Relaxed structures from a DFT study of SiH3CH3 adsorbed on Si-terminated NbSi2(10-12) precovered with 13.7 Si per nm²

They can include metastable forms and reference structures, such as a clean host or a free molecule. Learned potentials proposed many of the starting structures, and made any amorphous part.

A slab (CH6Nb27Si82), relaxed in rev-vdW-DF2 with the first 45 atoms held:
116
Lattice="14.3393 0 0 -4.658 10.7008 0 0 0 27.5" pbc="T T F"
Si 10.837 1.617 6
Si 6.56 2.243 6.037
Si -0.275 5.184 6
Si 9.787 5.81 6.037
Si 2.952 8.751 6
Si -1.325 9.377 6.037
Si 13.782 0.504 6.487
Si 2.67 4.071 6.487
Si 5.897 7.638 6.487
Nb 8.364 0.541 6.881
Si 4.105 1.081 6.863
Nb 11.592 4.108 6.881
Si 7.332 4.648 6.863
Nb 0.479 7.674 6.881
Si 10.559 8.215 6.863
Nb 0.284 2.986 7.313
Nb 3.511 6.553 7.313
Nb 6.738 10.12 7.313
Nb 1.702 0.082 7.744
Nb 4.929 3.648 7.744
Nb 8.156 7.215 7.744
Si 9.119 3.031 7.763
Si -1.993 6.598 7.763
Si 1.234 10.165 7.763
Si 12.238 1.901 8.138
Si 1.126 5.468 8.138
Si 4.353 9.035 8.138
Si 6.803 2.023 8.588
Si 2.526 2.649 8.626
Si 10.03 5.59 8.588
Si 5.753 6.216 8.626
Si -1.082 9.157 8.588
Si 8.981 9.783 8.626
Si 9.748 0.911 9.076
Si -1.364 4.478 9.076
Si 1.863 8.045 9.076
Nb 4.331 0.947 9.47
Si 0.071 1.487 9.451
Nb 7.558 4.514 9.47
Si 3.298 5.054 9.451
Nb 10.785 8.081 9.47
Si 6.525 8.621 9.451
Nb 10.589 3.393 9.901
Nb -0.523 6.96 9.901
Nb 2.704 10.526 9.901
Nb 11.998 0.482 10.326
Si 5.082 3.427 10.308
Nb 0.889 4.068 10.345
Si 8.329 7.011 10.329
Nb 4.114 7.635 10.321
Si -2.807 10.551 10.318
Si 8.213 2.276 10.7
Si 11.465 5.84 10.704
Si 0.313 9.426 10.7
Si 5.942 5.976 11.139
Si 2.789 2.442 11.171
Si 12.856 3.058 11.153
Si 1.727 6.638 11.161
Si 9.243 9.549 11.173
Si 4.931 10.169 11.188
Si 9.01 4.885 11.606
Si 5.751 1.34 11.671
Si -2.139 8.412 11.659
Nb 0.312 1.328 12.117
Si 10.411 1.902 12.111
Nb 3.541 4.957 12.067
Si -0.748 5.501 12.117
Si 2.489 9.038 12.105
Nb 6.747 8.488 12.159
Nb 3.334 0.241 12.419
Nb 6.584 3.792 12.403
Nb 9.772 7.343 12.513
Si 12.22 0.191 12.903
Si 1.23 3.775 12.88
Nb 11.207 4.431 12.929
Si 4.215 7.475 12.918
Nb 0.084 8.034 12.918
Nb 7.995 0.863 12.963
Si 7.473 6.149 13.082
Si 4.281 2.689 13.255
Si -3.557 9.688 13.363
Si 8.855 3.311 13.541
Si 12.785 2.503 13.563
Si 1 10.434 13.56
Si 1.71 6.025 13.671
Si -2.217 6.792 13.751
Si 5.337 10.129 13.825
Si 8.478 8.685 14.377
Si 1.572 1.935 14.45
Si 4.363 5.615 14.531
Si 6.008 7.664 14.615
Si -1.524 9.757 14.736
Si 13.97 0.349 14.775
Si 6.773 4.771 14.94
Si 8.818 6.261 15.149
Si 3.794 1.341 15.21
Si 1.458 7.867 15.201
Si 3.244 9.533 15.24
Si 0.787 4.186 15.279
Si -1.729 4.018 15.387
Si 6.684 0.807 15.534
Si 8.803 1.928 15.502
Si 10.061 4.194 15.507
Si -0.979 7.666 15.63
Si 10.775 0.634 15.8
Si 2.458 5.82 16.131
Si 12.819 1.737 16.392
Si 5.288 9.152 16.385
H -3.92 9.231 16.79
H 10.622 7.087 17.889
H 7.801 8.252 18.038
Si 10.272 8.525 18.104
C 8.517 8.705 18.741
H 8.25 9.766 18.859
H -3.078 9.121 19.052
H 8.396 8.209 19.716

A slab (CH6Nb27Si82), relaxed in rev-vdW-DF2 with the first 45 atoms held:
116
Lattice="14.3393 0 0 -4.658 10.7008 0 0 0 27.5" pbc="T T F"
Si 10.837 1.617 6
Si 6.56 2.243 6.037
Si -0.275 5.184 6
Si 9.787 5.81 6.037
Si 2.952 8.751 6
Si -1.325 9.377 6.037
Si 13.782 0.504 6.487
Si 2.67 4.071 6.487
Si 5.897 7.638 6.487
Nb 8.364 0.541 6.881
Si 4.105 1.081 6.863
Nb 11.592 4.108 6.881
Si 7.332 4.648 6.863
Nb 0.479 7.674 6.881
Si 10.559 8.215 6.863
Nb 0.284 2.986 7.313
Nb 3.511 6.553 7.313
Nb 6.738 10.12 7.313
Nb 1.702 0.082 7.744
Nb 4.929 3.648 7.744
Nb 8.156 7.215 7.744
Si 9.119 3.031 7.763
Si -1.993 6.598 7.763
Si 1.234 10.165 7.763
Si 12.238 1.901 8.138
Si 1.126 5.468 8.138
Si 4.353 9.035 8.138
Si 6.803 2.023 8.588
Si 2.526 2.649 8.626
Si 10.03 5.59 8.588
Si 5.753 6.216 8.626
Si -1.082 9.157 8.588
Si 8.981 9.783 8.626
Si 9.748 0.911 9.076
Si -1.364 4.478 9.076
Si 1.863 8.045 9.076
Nb 4.331 0.947 9.47
Si 0.071 1.487 9.451
Nb 7.558 4.514 9.47
Si 3.298 5.054 9.451
Nb 10.785 8.081 9.47
Si 6.525 8.621 9.451
Nb 10.589 3.393 9.901
Nb -0.523 6.96 9.901
Nb 2.704 10.526 9.901
Nb 11.998 0.482 10.326
Si 5.081 3.426 10.307
Nb 0.889 4.068 10.346
Si 8.329 7.012 10.329
Nb 4.113 7.635 10.321
Si -2.808 10.551 10.319
Si 8.213 2.276 10.699
Si 11.465 5.841 10.703
Si 0.313 9.426 10.701
Si 5.941 5.975 11.138
Si 2.789 2.442 11.171
Si 12.857 3.058 11.156
Si 1.727 6.638 11.162
Si 9.242 9.548 11.173
Si 4.93 10.17 11.188
Si 9.01 4.887 11.605
Si 5.752 1.339 11.67
Si -2.139 8.413 11.659
Nb 0.311 1.326 12.121
Si 10.411 1.903 12.111
Nb 3.541 4.957 12.067
Si -0.748 5.502 12.117
Si 2.491 9.038 12.105
Nb 6.744 8.486 12.155
Nb 3.335 0.241 12.42
Nb 6.584 3.791 12.4
Nb 9.772 7.344 12.515
Si 12.216 0.188 12.903
Si 1.229 3.775 12.881
Nb 11.208 4.433 12.925
Si 4.217 7.475 12.918
Nb 0.085 8.034 12.92
Nb 7.996 0.864 12.964
Si 7.471 6.149 13.078
Si 4.282 2.69 13.252
Si -3.554 9.685 13.366
Si 8.855 3.313 13.539
Si 12.778 2.501 13.572
Si 1.003 10.434 13.56
Si 1.71 6.025 13.672
Si -2.217 6.794 13.751
Si 5.333 10.123 13.825
Si 1.577 1.936 14.449
Si 8.469 8.683 14.374
Si 4.363 5.618 14.533
Si 6.011 7.668 14.617
Si -1.521 9.76 14.737
Si 13.97 0.354 14.768
Si 6.764 4.763 14.932
Si 3.802 1.343 15.209
Si 8.785 6.267 15.16
Si 1.464 7.871 15.2
Si 0.785 4.187 15.279
Si 3.25 9.538 15.254
Si -1.735 4.042 15.376
Si 6.688 0.812 15.533
Si 8.806 1.937 15.504
Si 10.054 4.208 15.501
Si -0.975 7.668 15.632
Si 10.779 0.64 15.793
Si 2.457 5.821 16.129
Si 12.817 1.757 16.374
Si 5.304 9.156 16.391
H 10.421 8.406 16.707
H 1.457 0.542 17.663
Si 10.097 9.01 18.039
H 8.671 9.463 17.998
H -2.038 10.111 18.4
C -3.087 10.443 18.41
H 10.224 7.933 19.067
H 1.354 0.17 19.399

A slab (CH6Nb27Si82), relaxed in rev-vdW-DF2 with the first 45 atoms held:
116
Lattice="14.3393 0 0 -4.658 10.7008 0 0 0 27.5" pbc="T T F"
Si 10.837 1.617 6
Si 6.56 2.243 6.037
Si -0.275 5.184 6
Si 9.787 5.81 6.037
Si 2.952 8.751 6
Si -1.325 9.377 6.037
Si 13.782 0.504 6.487
Si 2.67 4.071 6.487
Si 5.897 7.638 6.487
Nb 8.364 0.541 6.881
Si 4.105 1.081 6.863
Nb 11.592 4.108 6.881
Si 7.332 4.648 6.863
Nb 0.479 7.674 6.881
Si 10.559 8.215 6.863
Nb 0.284 2.986 7.313
Nb 3.511 6.553 7.313
Nb 6.738 10.12 7.313
Nb 1.702 0.082 7.744
Nb 4.929 3.648 7.744
Nb 8.156 7.215 7.744
Si 9.119 3.031 7.763
Si -1.993 6.598 7.763
Si 1.234 10.165 7.763
Si 12.238 1.901 8.138
Si 1.126 5.468 8.138
Si 4.353 9.035 8.138
Si 6.803 2.023 8.588
Si 2.526 2.649 8.626
Si 10.03 5.59 8.588
Si 5.753 6.216 8.626
Si -1.082 9.157 8.588
Si 8.981 9.783 8.626
Si 9.748 0.911 9.076
Si -1.364 4.478 9.076
Si 1.863 8.045 9.076
Nb 4.331 0.947 9.47
Si 0.071 1.487 9.451
Nb 7.558 4.514 9.47
Si 3.298 5.054 9.451
Nb 10.785 8.081 9.47
Si 6.525 8.621 9.451
Nb 10.589 3.393 9.901
Nb -0.523 6.96 9.901
Nb 2.704 10.526 9.901
Nb 11.998 0.482 10.326
Si 5.082 3.427 10.308
Nb 0.889 4.068 10.345
Si 8.328 7.011 10.329
Nb 4.113 7.635 10.321
Si -2.807 10.551 10.318
Si 8.213 2.277 10.7
Si 11.465 5.84 10.704
Si 0.313 9.426 10.7
Si 5.942 5.976 11.139
Si 2.789 2.442 11.171
Si 12.856 3.057 11.153
Si 1.727 6.638 11.161
Si 9.243 9.549 11.172
Si 4.931 10.17 11.188
Si 9.01 4.885 11.606
Si 5.751 1.34 11.671
Si -2.139 8.412 11.659
Nb 0.312 1.327 12.117
Si 10.41 1.903 12.111
Nb 3.541 4.957 12.067
Si -0.748 5.501 12.117
Si 2.489 9.039 12.105
Nb 6.747 8.487 12.158
Nb 3.333 0.24 12.419
Nb 6.584 3.792 12.403
Nb 9.772 7.343 12.513
Si 12.219 0.191 12.903
Si 1.229 3.775 12.88
Nb 11.207 4.431 12.93
Si 4.216 7.476 12.918
Nb 0.084 8.034 12.919
Nb 7.995 0.863 12.962
Si 7.473 6.149 13.08
Si 4.281 2.688 13.255
Si -3.558 9.688 13.362
Si 8.854 3.311 13.542
Si 12.784 2.503 13.563
Si 1 10.435 13.56
Si 1.71 6.025 13.672
Si -2.217 6.792 13.751
Si 5.336 10.128 13.825
Si 8.478 8.685 14.377
Si 1.572 1.935 14.45
Si 4.363 5.616 14.53
Si 6.01 7.663 14.615
Si -1.526 9.757 14.737
Si 13.969 0.349 14.776
Si 6.775 4.772 14.94
Si 8.823 6.26 15.144
Si 3.793 1.341 15.21
Si 1.458 7.867 15.201
Si 3.245 9.532 15.239
Si 0.788 4.186 15.279
Si -1.728 4.017 15.387
Si 6.685 0.806 15.534
Si 8.804 1.926 15.501
Si 10.062 4.193 15.508
Si -0.979 7.666 15.631
Si 10.778 0.633 15.799
Si 2.458 5.82 16.131
Si 12.821 1.736 16.394
Si 5.289 9.152 16.384
H -3.961 9.19 16.795
H 10.661 7.059 17.901
H 7.786 8.086 18.003
Si 10.24 8.479 18.108
C 8.467 8.575 18.715
H 8.148 9.622 18.827
H -3.156 9.122 19.073
H 8.355 8.076 19.689

A slab (CH6Nb27Si82), relaxed in rev-vdW-DF2 with the first 45 atoms held:
116
Lattice="14.3393 0 0 -4.658 10.7008 0 0 0 27.5" pbc="T T F"
Si 10.837 1.617 6
Si 6.56 2.243 6.037
Si -0.275 5.184 6
Si 9.787 5.81 6.037
Si 2.952 8.751 6
Si -1.325 9.377 6.037
Si 13.782 0.504 6.487
Si 2.67 4.071 6.487
Si 5.897 7.638 6.487
Nb 8.364 0.541 6.881
Si 4.105 1.081 6.863
Nb 11.592 4.108 6.881
Si 7.332 4.648 6.863
Nb 0.479 7.674 6.881
Si 10.559 8.215 6.863
Nb 0.284 2.986 7.313
Nb 3.511 6.553 7.313
Nb 6.738 10.12 7.313
Nb 1.702 0.082 7.744
Nb 4.929 3.648 7.744
Nb 8.156 7.215 7.744
Si 9.119 3.031 7.763
Si -1.993 6.598 7.763
Si 1.234 10.165 7.763
Si 12.238 1.901 8.138
Si 1.126 5.468 8.138
Si 4.353 9.035 8.138
Si 6.803 2.023 8.588
Si 2.526 2.649 8.626
Si 10.03 5.59 8.588
Si 5.753 6.216 8.626
Si -1.082 9.157 8.588
Si 8.981 9.783 8.626
Si 9.748 0.911 9.076
Si -1.364 4.478 9.076
Si 1.863 8.045 9.076
Nb 4.331 0.947 9.47
Si 0.071 1.487 9.451
Nb 7.558 4.514 9.47
Si 3.298 5.054 9.451
Nb 10.785 8.081 9.47
Si 6.525 8.621 9.451
Nb 10.589 3.393 9.901
Nb -0.523 6.96 9.901
Nb 2.704 10.526 9.901
Nb 11.998 0.482 10.326
Si 5.082 3.427 10.308
Nb 0.889 4.068 10.345
Si 8.329 7.011 10.329
Nb 4.114 7.635 10.321
Si -2.807 10.551 10.318
Si 8.213 2.276 10.7
Si 11.465 5.84 10.704
Si 0.313 9.426 10.7
Si 5.942 5.976 11.139
Si 2.789 2.442 11.171
Si 12.856 3.058 11.153
Si 1.727 6.638 11.161
Si 9.243 9.549 11.173
Si 4.931 10.169 11.188
Si 9.01 4.885 11.606
Si 5.751 1.34 11.67
Si -2.139 8.412 11.659
Nb 0.312 1.327 12.117
Si 10.411 1.902 12.111
Nb 3.541 4.957 12.067
Si -0.748 5.501 12.117
Si 2.489 9.038 12.105
Nb 6.747 8.488 12.158
Nb 3.334 0.241 12.419
Nb 6.584 3.791 12.403
Nb 9.772 7.343 12.513
Si 12.22 0.19 12.903
Si 1.229 3.775 12.88
Nb 11.207 4.431 12.929
Si 4.216 7.476 12.918
Nb 0.084 8.034 12.918
Nb 7.995 0.863 12.962
Si 7.473 6.149 13.081
Si 4.281 2.689 13.255
Si -3.557 9.688 13.363
Si 8.854 3.311 13.542
Si 12.784 2.502 13.563
Si 1 10.434 13.56
Si 1.71 6.025 13.671
Si -2.217 6.792 13.751
Si 5.337 10.13 13.824
Si 8.478 8.685 14.378
Si 1.572 1.935 14.45
Si 4.363 5.616 14.531
Si 6.009 7.664 14.615
Si -1.524 9.757 14.736
Si 13.97 0.349 14.776
Si 6.774 4.771 14.94
Si 8.821 6.26 15.146
Si 3.793 1.341 15.21
Si 1.459 7.867 15.201
Si 3.245 9.533 15.239
Si 0.787 4.186 15.279
Si -1.729 4.017 15.387
Si 6.684 0.805 15.534
Si 8.802 1.928 15.502
Si 10.061 4.193 15.507
Si -0.978 7.666 15.63
Si 10.775 0.633 15.8
Si 2.458 5.819 16.131
Si 12.819 1.736 16.392
Si 5.289 9.152 16.385
H -3.936 9.155 16.774
H 10.63 7.035 17.915
H 7.796 8.169 18.037
Si 10.262 8.473 18.102
C 8.505 8.643 18.733
H 8.226 9.702 18.832
H -3.096 9.098 19.04
H 8.388 8.163 19.716

A slab (CH6Nb27Si82), relaxed in rev-vdW-DF2 with the first 45 atoms held:
116
Lattice="14.3393 0 0 -4.658 10.7008 0 0 0 27.5" pbc="T T F"
Si 10.837 1.617 6
Si 6.56 2.243 6.037
Si -0.275 5.184 6
Si 9.787 5.81 6.037
Si 2.952 8.751 6
Si -1.325 9.377 6.037
Si 13.782 0.504 6.487
Si 2.67 4.071 6.487
Si 5.897 7.638 6.487
Nb 8.364 0.541 6.881
Si 4.105 1.081 6.863
Nb 11.592 4.108 6.881
Si 7.332 4.648 6.863
Nb 0.479 7.674 6.881
Si 10.559 8.215 6.863
Nb 0.284 2.986 7.313
Nb 3.511 6.553 7.313
Nb 6.738 10.12 7.313
Nb 1.702 0.082 7.744
Nb 4.929 3.648 7.744
Nb 8.156 7.215 7.744
Si 9.119 3.031 7.763
Si -1.993 6.598 7.763
Si 1.234 10.165 7.763
Si 12.238 1.901 8.138
Si 1.126 5.468 8.138
Si 4.353 9.035 8.138
Si 6.803 2.023 8.588
Si 2.526 2.649 8.626
Si 10.03 5.59 8.588
Si 5.753 6.216 8.626
Si -1.082 9.157 8.588
Si 8.981 9.783 8.626
Si 9.748 0.911 9.076
Si -1.364 4.478 9.076
Si 1.863 8.045 9.076
Nb 4.331 0.947 9.47
Si 0.071 1.487 9.451
Nb 7.558 4.514 9.47
Si 3.298 5.054 9.451
Nb 10.785 8.081 9.47
Si 6.525 8.621 9.451
Nb 10.589 3.393 9.901
Nb -0.523 6.96 9.901
Nb 2.704 10.526 9.901
Nb 11.998 0.483 10.326
Si 5.083 3.427 10.309
Nb 0.889 4.067 10.345
Si 8.327 7.01 10.326
Nb 4.113 7.635 10.322
Si -2.806 10.551 10.319
Si 8.212 2.277 10.701
Si 11.464 5.84 10.704
Si 0.314 9.426 10.701
Si 5.942 5.976 11.137
Si 2.79 2.441 11.172
Si 12.856 3.057 11.153
Si 1.727 6.638 11.162
Si 9.243 9.55 11.169
Si 4.931 10.171 11.187
Si 9.01 4.883 11.604
Si 5.752 1.34 11.671
Si -2.137 8.412 11.658
Nb 0.312 1.326 12.121
Si 10.409 1.905 12.111
Nb 3.542 4.957 12.067
Si -0.748 5.5 12.116
Si 2.489 9.038 12.105
Nb 6.748 8.488 12.157
Nb 3.335 0.239 12.421
Nb 6.584 3.794 12.407
Nb 9.773 7.343 12.508
Si 12.217 0.192 12.904
Si 1.229 3.776 12.879
Nb 11.205 4.434 12.931
Si 4.221 7.479 12.921
Nb 0.084 8.034 12.921
Nb 7.996 0.864 12.963
Si 7.474 6.151 13.073
Si 4.282 2.687 13.256
Si -3.558 9.685 13.36
Si 8.854 3.313 13.548
Si 12.78 2.503 13.562
Si 1.002 10.434 13.563
Si 1.713 6.026 13.673
Si -2.218 6.792 13.749
Si 5.337 10.128 13.825
Si 8.478 8.69 14.373
Si 1.576 1.94 14.452
Si 4.363 5.616 14.527
Si 6.024 7.655 14.617
Si -1.531 9.759 14.741
Si 13.971 0.355 14.77
Si 6.796 4.797 14.951
Si 8.883 6.263 15.1
Si 3.793 1.341 15.212
Si 1.459 7.867 15.203
Si 3.255 9.524 15.236
Si 0.79 4.188 15.279
Si -1.724 4.021 15.383
Si 6.689 0.794 15.537
Si 8.803 1.919 15.502
Si 10.074 4.184 15.518
Si -0.983 7.665 15.632
Si 10.781 0.631 15.801
Si 2.46 5.82 16.133
Si 12.822 1.741 16.389
Si 5.303 9.146 16.383
H 10.428 8.802 16.893
H 7.703 7.789 17.944
C 10.212 9.003 17.954
H 9.793 10.018 18.033
H 9.57 6.346 18.491
H -3.17 8.985 18.497
Si 9.021 7.728 18.65
H 8.781 7.977 20.104
